[DFT-PBEsol] LiAg3 [P63/mmc], neutral Ag interstitial, under +3% of biaxial strain in the (0001) plane, 24-atom cell, Ag-rich: defect formation enthalpy ΔHf = 1.41 eV
[rev-vdW-DF2] W3MoSSe7 [P3m1], neutral antisite S on the Se sublattice (S_Se) (site 7 of 7), relative to the pure elements, supercell of 36 atoms (remark: doubtful: it includes the strain energy of another functional's geometry): defect formation enthalpy ΔHf = -0.70 eV
[DFT-PBE] Hf3SnO8 [P-43m], neutral O vacancy defect (Vac_O) (3-fold site), relative to the pure elements, supercell of 24 atoms (remark: doubtful): defect formation enthalpy ΔHf = 4.39 eV
[DFT (LDA)] Cu2InAlSe4 [I-4], neutral Al self-interstitial (Al_i), relative to the pure elements, supercell of 32 atoms (remark: doubtful: it includes the strain energy of another functional's geometry): defect formation enthalpy ΔHf = 2.14 eV